Simulation summary

ZrCo2Si2 in #139
functional: RPBE
remark: not checked against measurements
Fermi surface area summed over both spins: 24.2 Å⁻²
mean Fermi velocity: 4.65 ×10⁵ m/s
density of states at the Fermi level: 0.487 states/(eV atom)

slab model of the monoclinic ZrO2 (110) surface (P21/c, free-standing, 8 cation layers), H2O uptake: 2 per 39 Å² per face
functional: r²SCAN+rVV10
remark: not checked against measurements
surface stress along the cell's 5.29 Å edge (positive if tensile): -0.51 N/m
surface stress perpendicular to the cell's 5.29 Å edge (positive if tensile): 0.69 N/m
magnitude of the shear surface stress along the cell's 5.29 Å edge: 0.03 N/m

α-Al2O3, Ru-on-Al substitution (Ru_Al), total spin moment of 1 μB in the -4 charge state and 0 μB in the -5 charge state
functional: HSE06
remark: one charge is never the lowest (negative U); an unsure charge correction
mass-weighted displacement ΔQ between the charge states (-4/-5): 1.89 amu^½ Å
largest displacement of an atom between the charge states (-4/-5): 0.21 Å

Ge-H hydrolysis of Ge(GeH3)(OH)2-H by H2O (Ge cluster model, aqueous), associative pathway in pure water, 3 extra explicit H2O
functional: ωB97M-V/C-PCM//B3LYP-D4
remark: this method missed its lab check; the change with temperature is unreliable; ωB97M-V's barriers for Ge and SiGe are far above those from measured etch rates
log10 of the Eyring rate per bond in s⁻¹ (80 °C, in pure water): -9.9
log10 of the Eyring rate per bond in s⁻¹ (160 °C, in pure water): -7.3

isolated Fe⁰–Ba⁰ atom pair, most stable electronic state found, E = 0 for the dissociated atoms
functional: scalar-relativistic ωB97M-V
remark: not checked against measurements
interaction energy (0.7 Å apart): 670.5 eV
interaction energy (0.8 Å apart): 404.5 eV
interaction energy (0.9 Å apart): 242.6 eV
interaction energy (1 Å apart): 146.8 eV
interaction energy (1.1 Å apart): 90.46 eV
interaction energy (1.2 Å apart): 56.39 eV

cyclo[C(CHCH)CCCHCH]* + * → cyclo[C(CHC)CCCHCH]* + H* over Ru(10-15)
functional: optB88-vdW//rev-vdW-DF2
remark: the same calculation in rev-vdW-DF2 missed its lab check
activation barrier from the adsorbed reactant: 0.57 eV

β-Si3N4, C at an interstitial site (C_i), in the lowest-energy configuration along its migration path
functional: HSE06
remark: not checked against measurements
lowest principal value of the elastic dipole (positive if it expands the crystal) (charge -2, Fermi level at the valence band top): -4.6 eV
middle principal value of the elastic dipole (positive if it expands the crystal) (charge -2, Fermi level at the valence band top): 23.2 eV
highest principal value of the elastic dipole (positive if it expands the crystal) (charge -2, Fermi level at the valence band top): 25.7 eV

cerium-doped ZrO2 in the polar Pca2_1 phase, Ce on 6.25% of cation sites, epitaxially strained to the (111) plane of the polar phase at 0% biaxial strain, in its own lowest-energy orientation, single Zr30Ce2O64 SQS
functional: r²SCAN+rVV10
mean Bader charge of Ce: 2.41 e
mean Bader charge of Zr: 2.69 e
mean Bader charge of O: -1.34 e

Ta(N(CH3)2)5 → Ta(N(CH3)2)4 + N(CH3)2 (all species adsorbed, TaSi2(10-12), Si termination)
functional: harmonic transition-state theory on rev-vdW-DF2
remark: this method missed its lab check on barriers
log10 of the forward rate constant in s⁻¹ (200 °C): 4.6
log10 of the forward rate constant in s⁻¹ (300 °C): 5.5
log10 of the forward rate constant in s⁻¹ (400 °C): 6.2
log10 of the backward rate constant in s⁻¹ (300 °C, per site at unit coverages): -7.8
log10 of the reaction probability per collision from the gas (300 °C): -4.7

K atom inserted into amorphous AlN, Fermi energy at midgap
functional: HSE06 on r²SCAN geometries
remark: not checked against measurements; a learned potential made the glass
most stable charge state: 1 e

gaseous TiF3(NMe2), name: (dimethylamido)trifluorotitanium
functional: PBE0-D3(BJ)//ωB97X-D3(BJ)
remark: not checked against measurements
vertical ionization energy: 9.33 eV
adiabatic ionization energy: 8.68 eV
vertical electron affinity: 0.27 eV
adiabatic electron affinity: 1.05 eV
anion vertical detachment energy: 1.74 eV

HCOO on MeCp-covered Ir(111) (MeCp coverage 1.9 nm⁻²), 1.61 nm² of surface per periodic cell
functional: RPBE//rev-vdW-DF2
remark: the same calculation in rev-vdW-DF2 missed its lab check on clean surfaces; the clean surface's cell may differ in width
change in adsorption energy from the clean surface (positive if weaker): 0.22 eV

monoclinic HfO2 in P21/c, Li on Hf's site, net spin 0 μB at charge -1 and 1 μB at charge -2, in a metastable form at charge -2
functional: HSE06 + one-dimensional multiphonon theory
remark: one charge is never the lowest (negative U); the carrier changes its orbital on the way; one vibration describes it poorly; the host also self-traps holes; from an extrapolated curve; other routes probably dominate; such values missed their lab check badly, and real capture can be far faster
direct multiphonon capture cross-section at 300 K (hole capture at charge -2): 3.2e-20 cm²
direct multiphonon capture cross-section at 450 K (hole capture at charge -2): 4.1e-18 cm²
direct multiphonon capture coefficient at 300 K (hole capture at charge -2): 2.1e-13 cm³/s
activation energy of the capture cross-section near 300 K (hole capture at charge -2): 0.38 eV

the gas-phase ion-pair formation e⁻ + [InH3]2 → InH3⁺ (as loosely held pieces) + InH3⁻ + e⁻
functional: ωB97M-V//ωB97X-D3(BJ)
remark: not checked against measurements
thermochemical threshold energy at 0 K: 10.03 eV

Sn-O bond breaking by H2O in the water-solvated Sn(OH)3-OSn(OH)3 cluster model of SnO2, no further explicit waters, etchant at 1 mol/L, hydrolysis
functional: ωB97M-V/SMD//B3LYP-D4
remark: this method missed its lab check; includes the metal's uptake of water; the metal may hold too few waters; forms with a further bridge, which can be much lower, were left out
electronic energy of the reactant complex relative to the separated reactants: -48.6 kJ/mol
electronic energy of the transition state relative to the separated reactants (Sn-O breaks): -18.4 kJ/mol
electronic energy of the product complex relative to the separated reactants: -23.8 kJ/mol

Cu substituting for Sc at the Σ11 (113)[1-10] symmetric tilt grain boundary in L12 Al3Sc, solute concentration per unit boundary area: 0.9 nm⁻²
functional: r2SCAN
shortest Cu-Al distance: 2.41 Å
shortest Cu-Sc distance: 2.86 Å
Bader charge of the Cu solute: -1.30 e
expansion normal to the boundary, relative to the clean one: -0.07 Å

the gas-phase reaction SiCl3OCH3 → SiHCl3 + HCHO
functional: r²SCAN+rVV10//PBE0-D3(BJ)
remark: the same calculation in ωB97M-V missed its lab check on main-group barriers
activation enthalpy at 298 K (one step): 325.3 kJ/mol

gas-phase reaction Co(MeCp)2 + H2O → Co(MeCp)(OH) + MeCpH
functional: ωB97M(2)//PBE0-D3(BJ)
remark: not checked against measurements; the saddle lies below the separated products; far from the other functionals; a ground state's spin is unsure; the products need a change of spin; the barrier from the reactants' complex may be much higher
activation enthalpy at 298 K (one step, from separated reactants): 164.4 kJ/mol

hydroxylated α-cristobalite SiO2(101) (single silanols, 4.9 OH/nm²), O atom (in H3OSi; bonded to H and Si; accepting an H bond from O, donating an H bond to O) of the adsorbed product of the step O-SiH2I* + H2O → O-SiH2(OH)* + HI (earlier: SiH2I2 binds at O-H and loses I as HI), adsorbed at an areal density of 0.61/nm²
functional: r²SCAN ΔSCF on r²SCAN+rVV10 geometries
remark: not checked against measurements; the product may have lower forms
core-level O 1s binding-energy shift (relative to O bonded to 2 H in gaseous H2O): -1.49 eV
initial-state part of the O 1s shift (relative to O bonded to 2 H in gaseous H2O): 0.58 eV
final-state (screening) part of the O 1s shift (relative to O bonded to 2 H in gaseous H2O): -2.07 eV

F occupying the oxygen site in underdense a-InGaZnO4 (ρ = 5.24 g cm⁻³), O site originally coordinated by Ga (1.91 Å), Zn (1.95 Å) and In (2.17 Å)
functional: HISS
remark: a learned potential made the glass; not checked against measurements; one site in one model
transition level below conduction band (+1/-1): 0.19 eV

the reaction CH2C(CH2)NC(CH2)N* → CH2C(CH2)N* + CH2CN* on Ni-terminated δ-Ni2Si(100) (axes b < a < c)
functional: optB88-vdW//rev-vdW-DF2
remark: the same calculation in rev-vdW-DF2 missed its lab check
activation barrier from the adsorbed reactant: 1.05 eV

gas-phase reaction PbF → Pb + F
functional: a collision-limit estimate on ωB97M-V//PBE0-D3(BJ)
remark: not checked against measurements; spin-orbit coupling is treated only roughly
log10 of an upper bound on the high-pressure rate constant in s⁻¹ (200 °C): -28.7
log10 of an upper bound on the high-pressure rate constant in s⁻¹ (300 °C): -21.2
log10 of an upper bound on the high-pressure rate constant in s⁻¹ (400 °C): -15.9

O-site F dopant in amorphous InGaZnO (In/Ga/Zn = 3/2/1), where the removed O had bonds to Ga (1.88 Å), Zn (1.98 Å) and In (2.36 and 2.58 Å)
functional: DD-PBE0
remark: a learned potential made the glass; not checked against measurements; one site in one model; includes a lasting rearrangement of the glass
transition level below conduction band (+1/-1): -0.24 eV

solid Al(NH3)Cl3, molecular crystal, space group Pbca, 8 formula units per primitive cell
functional: rev-vdW-DF2
remark: this method missed its lab check on differences between like compounds; this functional's sublimation energies depend on the pseudopotentials
static sublimation energy (no vibrations): 111.6 kJ/mol
sublimation enthalpy at 298 K: 107.1 kJ/mol
energy to separate the crystal into unrelaxed molecules: 123.0 kJ/mol
energy change of a free molecule on relaxing from its shape in the crystal: -11.4 kJ/mol

isolated Na⁰–Mn⁰ atom pair, head-on approach along the lowest potential curve found, at the stated c.m. energy
functional: scalar-relativistic CCSD(T)
remark: not checked against measurements
distance of closest approach (at 3000 eV): 0.2655 Å

V_O with added N near the a-HfO2/a-In2O3 interface, d_int = 2.4 Å (in a-In2O3, from interface #1)
functional: HSE06
remark: one site in one model; a lower structure may be missing; includes a wider rearrangement of the stack; not checked against measurements
binding energy (positive if bound) relative to a free N atom (charge +2 before and after): 1.80 eV
binding energy (positive if bound) relative to a free N atom (Fermi level at the VBM of amorphous In2O3): 5.62 eV
binding energy (positive if bound) relative to a free N atom (Fermi level at mid-gap of amorphous In2O3): 3.59 eV
binding energy (positive if bound) relative to a free N atom (Fermi level at the CBM of amorphous In2O3): 1.80 eV

gas-phase dissociative electron attachment e⁻ + TeMe2 → TeMe + CH3⁻
functional: B2GP-PLYP-D3(BJ)//ωB97X-D3(BJ)
remark: not checked against measurements
thermochemical threshold energy at 0 K: 2.19 eV

RuO2/AlN/RuO2 stack in short circuit ((0001)-oriented wurtzite film, O-terminated (100) electrodes), 8 cation planes thick, rutile RuO2 strained to fit the film, single domain, planes counted from the interface that the polarization points away from
functional: r²SCAN+rVV10
remark: not checked against measurements; an electrode reconstructed; an interface reacted
density of states at the Fermi level in cation plane 7: 0.00087 per eV per cation
density of states at the Fermi level in cation plane 8: 0.0053 per eV per cation

F-terminated wurtzite ZnO(10-10) with 11.9 F/nm², reaction Zn* + F* + Hacnac(g) → Zn(acnac)* + HF(g) (acnac = 4-iminopent-2-en-2-olate) at a top Zn atom (originally bonded to 4 F and 1 O), simulation cell with a 1.34 nm² cross-section parallel to the surface
functional: HSE06-D3(BJ)//r²SCAN+rVV10
remark: not checked against measurements; the surface is metastable, as it has a lower form
reaction energy of the ligand's uptake: -0.54 eV

amorphous In2O3, O atom (bonded to 4 In at 2.08 to 2.34 Å), defect-free, quenched sample 4
functional: r²SCAN with semicore states
remark: such values missed their lab check; a learned potential made the glass
quadrupole coupling C_Q of ¹⁷O: 2.80 MHz

the aqueous oxidation of the Si-Si bond of Si(SiH3)2(OH)-SiH3 (a cluster model of silicon) by HO2⁻, 1 further explicit water, etchant at 1 mol/L, multistep oxidation
functional: ωB97M-V/SMD//B3LYP-D4
remark: this method missed its lab check; the vibrations don't confirm a saddle; with so few waters the separated reactants lie too high, so the etchant seems too reactive
Gibbs energy of the second transition state relative to the separated reactants (Si-O forms, Si-Si breaks, O-O breaks and H transfer, 25 °C): 2.8 kJ/mol

an isolated pair of neutral V and Pt atoms, lowest electronic state found, head-on collision, by centre-of-mass energy
functional: scalar-relativistic Hartree-Fock
remark: not checked against measurements
distance of closest approach (at 300 eV): 0.858 Å
distance of closest approach (at 1000 eV): 0.641 Å
distance of closest approach (at 3000 eV): 0.4592 Å